Simulation summary

At the scalar-relativistic ωB97M-V level, an isolated pair of neutral N and Kr atoms (lowest electronic state found, relative to the separate atoms) (remark: not checked against measurements) shows an interaction energy (1.5 Å apart) of 5.222 eV, an interaction energy (1.6 Å apart) of 3.943 eV, an interaction energy (1.8 Å apart) of 2.762 eV, an interaction energy (2 Å apart) of 2.107 eV, an interaction energy (2.2 Å apart) of 1.120 eV and an interaction energy (2.4 Å apart) of 0.566 eV.
At the scalar-relativistic ωB97M-V level, a two-atom system of uncharged He and Tc in free space (zero of energy at infinitely separated atoms, lowest electronic state obtained) (remark: not checked against measurements) shows an interaction energy (0.7 Å apart) of 69.86 eV, an interaction energy (0.8 Å apart) of 43.02 eV, an interaction energy (0.9 Å apart) of 26.97 eV, an interaction energy (1 Å apart) of 16.97 eV, an interaction energy (1.1 Å apart) of 10.67 eV and an interaction energy (1.2 Å apart) of 6.750 eV.
According to scalar-relativistic r²SCAN, an isolated pair of neutral Sn and Os atoms (lowest electronic state found, relative to the separate atoms) (remark: not checked against measurements; lacks spin-orbit coupling, which matters here) has an interaction energy (1.8 Å apart) of 6.323 eV, an interaction energy (2 Å apart) of -0.205 eV and an interaction energy (2.2 Å apart) of -2.693 eV.
At the scalar-relativistic r²SCAN level, a two-atom system of uncharged V and Ir in free space (zero of energy at infinitely separated atoms, lowest electronic state obtained) (remark: not checked against measurements; r2SCAN's free V atom has a configuration that isn't the lowest in CCSD(T); lacks spin-orbit coupling, which matters here) shows an interaction energy (1 Å apart) of 132.6 eV, an interaction energy (1.1 Å apart) of 77.98 eV, an interaction energy (1.2 Å apart) of 44.69 eV, an interaction energy (1.3 Å apart) of 24.03 eV, an interaction energy (1.4 Å apart) of 11.58 eV and an interaction energy (1.5 Å apart) of 4.196 eV.
At the scalar-relativistic MP2 level, a two-atom system of uncharged K and Pt in free space (zero of energy at infinitely separated atoms, lowest electronic state obtained) (remark: not checked against measurements; lacks spin-orbit coupling, which matters here) shows an interaction energy (1.6 Å apart) of 6.701 eV, an interaction energy (1.8 Å apart) of 0.950 eV, an interaction energy (2 Å apart) of -1.209 eV and an interaction energy (2.2 Å apart) of -1.741 eV.
At the scalar-relativistic LDA level, a two-atom system of uncharged Be and N in free space (zero of energy at infinitely separated atoms, lowest electronic state obtained) (remark: not checked against measurements) shows an interaction energy (0.05 Å apart) of 5947.1 eV, an interaction energy (0.07 Å apart) of 3828.0 eV, an interaction energy (0.1 Å apart) of 2325.1 eV, an interaction energy (0.125 Å apart) of 1662.6 eV, an interaction energy (0.15 Å apart) of 1238.8 eV and an interaction energy (0.2 Å apart) of 738.5 eV.
At the scalar-relativistic PBE0 level, a two-atom system of uncharged Kr and Te in free space (zero of energy at infinitely separated atoms, lowest electronic state obtained) (remark: not checked against measurements) shows an interaction energy (0.3 Å apart) of 10973.8 eV, an interaction energy (0.35 Å apart) of 7504.1 eV, an interaction energy (0.4 Å apart) of 5224.7 eV, an interaction energy (0.45 Å apart) of 3698.0 eV, an interaction energy (0.5 Å apart) of 2707.6 eV and an interaction energy (0.6 Å apart) of 1563.4 eV.
According to scalar-relativistic MP2, a two-atom system of uncharged H and Sc in free space (zero of energy at infinitely separated atoms, lowest electronic state obtained) (remark: not checked against measurements) has an interaction energy (0.6 Å apart) of 39.61 eV, an interaction energy (0.7 Å apart) of 23.61 eV, an interaction energy (0.8 Å apart) of 14.47 eV, an interaction energy (0.9 Å apart) of 8.839 eV, an interaction energy (1 Å apart) of 5.121 eV and an interaction energy (1.1 Å apart) of 2.564 eV.
At the scalar-relativistic MP2 level, a two-atom system of uncharged O and La in free space (zero of energy at infinitely separated atoms, lowest electronic state obtained) (remark: not checked against measurements) shows an interaction energy (0.2 Å apart) of 8129.1 eV, an interaction energy (0.25 Å apart) of 4993.6 eV, an interaction energy (0.4 Å apart) of 1633.0 eV, an interaction energy (0.45 Å apart) of 1178.0 eV, an interaction energy (0.5 Å apart) of 864.1 eV and an interaction energy (0.6 Å apart) of 493.5 eV.
According to scalar-relativistic PBE0, an isolated pair of neutral Ne and Ti atoms (lowest electronic state found, relative to the separate atoms) (remark: not checked against measurements) has an interaction energy (0.9 Å apart) of 68.57 eV, an interaction energy (1 Å apart) of 46.00 eV, an interaction energy (1.1 Å apart) of 30.42 eV, an interaction energy (1.2 Å apart) of 19.77 eV, an interaction energy (1.3 Å apart) of 12.73 eV and an interaction energy (1.4 Å apart) of 8.213 eV.
At the scalar-relativistic Hartree-Fock level, an isolated pair of neutral N and In atoms (lowest electronic state found, relative to the separate atoms) (remark: not checked against measurements) shows an interaction energy (0.45 Å apart) of 969.7 eV, an interaction energy (0.5 Å apart) of 718.7 eV, an interaction energy (0.6 Å apart) of 399.7 eV, an interaction energy (0.7 Å apart) of 231.5 eV, an interaction energy (0.8 Å apart) of 140.4 eV and an interaction energy (0.9 Å apart) of 88.10 eV.
According to scalar-relativistic PBE0, a two-atom system of uncharged Ag and Sb in free space (zero of energy at infinitely separated atoms, lowest electronic state obtained) (remark: not checked against measurements) has an interaction energy (0.35 Å apart) of 9030.0 eV, an interaction energy (0.4 Å apart) of 6250.4 eV, an interaction energy (0.45 Å apart) of 4530.9 eV, an interaction energy (0.5 Å apart) of 3376.3 eV, an interaction energy (0.6 Å apart) of 1921.2 eV and an interaction energy (0.7 Å apart) of 1106.9 eV.
At the scalar-relativistic LDA level, a two-atom system of uncharged F and Tc in free space (zero of energy at infinitely separated atoms, lowest electronic state obtained) (remark: not checked against measurements) shows an interaction energy (0.2 Å apart) of 7351.9 eV, an interaction energy (0.25 Å apart) of 4578.7 eV, an interaction energy (0.3 Å apart) of 2979.1 eV, an interaction energy (0.35 Å apart) of 2023.9 eV, an interaction energy (0.4 Å apart) of 1431.0 eV and an interaction energy (0.45 Å apart) of 1043.7 eV.
At the scalar-relativistic r²SCAN level, a two-atom system of uncharged Na and Ni in free space (zero of energy at infinitely separated atoms, lowest electronic state obtained) (remark: not checked against measurements) shows an interaction energy (1.6 Å apart) of 2.577 eV, an interaction energy (1.8 Å apart) of 0.590 eV, an interaction energy (2 Å apart) of -0.558 eV and an interaction energy (2.2 Å apart) of -1.112 eV.
At the scalar-relativistic CCSD(T) level, a two-atom system of uncharged Ne and Te in free space (zero of energy at infinitely separated atoms, lowest electronic state obtained) (remark: not checked against measurements) shows an interaction energy (1.1 Å apart) of 55.60 eV, an interaction energy (1.2 Å apart) of 35.08 eV, an interaction energy (1.3 Å apart) of 22.52 eV, an interaction energy (1.4 Å apart) of 14.74 eV, an interaction energy (1.5 Å apart) of 9.877 eV and an interaction energy (1.6 Å apart) of 6.794 eV.
At the scalar-relativistic LDA level, a two-atom system of uncharged Lu and W in free space (zero of energy at infinitely separated atoms, lowest electronic state obtained) (remark: not checked against measurements) shows an interaction energy (0.4 Å apart) of 9971.9 eV, an interaction energy (0.45 Å apart) of 6938.9 eV, an interaction energy (0.5 Å apart) of 4887.8 eV, an interaction energy (0.6 Å apart) of 2490.3 eV, an interaction energy (0.7 Å apart) of 1327.1 eV and an interaction energy (0.8 Å apart) of 744.8 eV.
At the scalar-relativistic ωB97M-V level, a two-atom system of uncharged V and Y in free space (zero of energy at infinitely separated atoms, lowest electronic state obtained) (remark: not checked against measurements) shows an interaction energy (0.25 Å apart) of 9367.8 eV, an interaction energy (0.3 Å apart) of 6200.2 eV, an interaction energy (0.35 Å apart) of 4212.1 eV, an interaction energy (0.4 Å apart) of 2894.4 eV, an interaction energy (0.45 Å apart) of 2066.5 eV and an interaction energy (0.5 Å apart) of 1521.1 eV.
At the scalar-relativistic MP2 level, an isolated pair of neutral B and V atoms (lowest electronic state found, relative to the separate atoms) (remark: not checked against measurements; less sure, as one determinant describes the pair poorly) shows an interaction energy (0.9 Å apart) of 30.32 eV.
According to scalar-relativistic LDA, a two-atom system of uncharged Ge and Pt in free space (zero of energy at infinitely separated atoms, lowest electronic state obtained) (remark: not checked against measurements; lacks spin-orbit coupling, which matters here) has an interaction energy (1.6 Å apart) of 3.729 eV, an interaction energy (1.8 Å apart) of -3.721 eV and an interaction energy (2 Å apart) of -6.133 eV.
According to scalar-relativistic ωB97M-V, an isolated pair of neutral Na and Ta atoms (lowest electronic state found, relative to the separate atoms) (remark: not checked against measurements) has an interaction energy (0.6 Å apart) of 635.5 eV, an interaction energy (0.7 Å apart) of 362.8 eV and an interaction energy (0.8 Å apart) of 220.0 eV.
According to scalar-relativistic Hartree-Fock, a two-atom system of uncharged Be and Hf in free space (zero of energy at infinitely separated atoms, lowest electronic state obtained) (remark: not checked against measurements; lacks spin-orbit coupling, which matters here) has an interaction energy (1.3 Å apart) of 12.16 eV, an interaction energy (1.4 Å apart) of 8.933 eV, an interaction energy (1.5 Å apart) of 6.812 eV, an interaction energy (1.6 Å apart) of 5.056 eV, an interaction energy (1.8 Å apart) of 2.338 eV and an interaction energy (2 Å apart) of 0.804 eV.
According to scalar-relativistic MP2, a two-atom system of uncharged Mn and Se in free space (zero of energy at infinitely separated atoms, lowest electronic state obtained) (remark: not checked against measurements) has an interaction energy (1.6 Å apart) of 4.861 eV, an interaction energy (1.8 Å apart) of 0.003 eV and an interaction energy (2 Å apart) of -1.772 eV.
According to scalar-relativistic r²SCAN, an isolated Ar⁰–Ar⁰ atom pair (zero of energy at infinitely separated atoms, lowest electronic state obtained) (remark: this method missed its lab check on noble gases' repulsion below 80 eV) has an interaction energy (2.8 Å apart) of 0.239 eV, an interaction energy (3 Å apart) of 0.099 eV and an interaction energy (3.25 Å apart) of 0.025 eV.
According to scalar-relativistic LDA, a two-atom system of uncharged Si and K in free space (zero of energy at infinitely separated atoms, lowest electronic state obtained) (remark: not checked against measurements) has an interaction energy (0.45 Å apart) of 877.6 eV, an interaction energy (0.5 Å apart) of 651.8 eV, an interaction energy (0.6 Å apart) of 387.4 eV, an interaction energy (0.7 Å apart) of 250.5 eV, an interaction energy (0.8 Å apart) of 172.0 eV and an interaction energy (0.9 Å apart) of 119.2 eV.
At the scalar-relativistic ωB97M-V level, a two-atom system of uncharged Tc and Pd in free space (zero of energy at infinitely separated atoms, lowest electronic state obtained) (remark: not checked against measurements) shows an interaction energy (0.7 Å apart) of 951.8 eV, an interaction energy (0.8 Å apart) of 550.8 eV, an interaction energy (0.9 Å apart) of 323.7 eV, an interaction energy (1 Å apart) of 195.2 eV, an interaction energy (1.1 Å apart) of 119.4 eV and an interaction energy (1.2 Å apart) of 73.38 eV.
According to scalar-relativistic MP2, a two-atom system of uncharged Fe and Ta in free space (zero of energy at infinitely separated atoms, lowest electronic state obtained) (remark: not checked against measurements; lacks spin-orbit coupling, which matters here; far from CCSD(T), as second order isn't enough) has an interaction energy (1.2 Å apart) of 32.56 eV, an interaction energy (1.3 Å apart) of 13.32 eV, an interaction energy (1.4 Å apart) of 1.884 eV and an interaction energy (1.5 Å apart) of -3.978 eV.
According to scalar-relativistic PBE0, an isolated pair of neutral Te and W atoms (lowest electronic state found, relative to the separate atoms) (remark: not checked against measurements; lacks spin-orbit coupling, which matters here) has an interaction energy (1.1 Å apart) of 194.8 eV, an interaction energy (1.2 Å apart) of 128.0 eV, an interaction energy (1.3 Å apart) of 85.01 eV, an interaction energy (1.4 Å apart) of 56.90 eV, an interaction energy (1.5 Å apart) of 37.37 eV and an interaction energy (1.6 Å apart) of 23.28 eV.
At the scalar-relativistic LDA level, an isolated pair of neutral Ba and Re atoms (lowest electronic state found, relative to the separate atoms) (remark: not checked against measurements) shows an interaction energy (0.9 Å apart) of 502.3 eV, an interaction energy (1 Å apart) of 314.8 eV and an interaction energy (1.1 Å apart) of 198.8 eV.
At the scalar-relativistic CCSD(T) level, an isolated pair of neutral B and Xe atoms (lowest electronic state found, relative to the separate atoms) (remark: not checked against measurements) shows an interaction energy (2 Å apart) of 1.810 eV, an interaction energy (2.2 Å apart) of 0.985 eV, an interaction energy (2.4 Å apart) of 0.538 eV, an interaction energy (2.6 Å apart) of 0.284 eV, an interaction energy (2.8 Å apart) of 0.138 eV and an interaction energy (3 Å apart) of 0.055 eV.
According to scalar-relativistic PBE0, a two-atom system of uncharged Cs and Au in free space (zero of energy at infinitely separated atoms, lowest electronic state obtained) (remark: not checked against measurements) has an interaction energy (0.4 Å apart) of 9102.2 eV, an interaction energy (0.45 Å apart) of 6371.9 eV, an interaction energy (0.5 Å apart) of 4618.1 eV, an interaction energy (0.6 Å apart) of 2581.3 eV, an interaction energy (0.7 Å apart) of 1495.3 eV and an interaction energy (0.8 Å apart) of 905.8 eV.
According to scalar-relativistic Hartree-Fock, an isolated pair of neutral P and Hg atoms (lowest electronic state found, relative to the separate atoms) (remark: not checked against measurements) has an interaction energy (0.25 Å apart) of 11095.2 eV, an interaction energy (0.3 Å apart) of 7112.6 eV, an interaction energy (0.35 Å apart) of 4794.4 eV, an interaction energy (0.4 Å apart) of 3341.1 eV, an interaction energy (0.45 Å apart) of 2375.8 eV and an interaction energy (0.5 Å apart) of 1724.3 eV.
At the scalar-relativistic PBE0 level, a two-atom system of uncharged Cr and Y in free space (zero of energy at infinitely separated atoms, lowest electronic state obtained) (remark: not checked against measurements) shows an interaction energy (0.25 Å apart) of 9687.7 eV, an interaction energy (0.3 Å apart) of 6426.4 eV, an interaction energy (0.35 Å apart) of 4314.7 eV, an interaction energy (0.4 Å apart) of 2970.1 eV, an interaction energy (0.45 Å apart) of 2127.3 eV and an interaction energy (0.5 Å apart) of 1564.2 eV.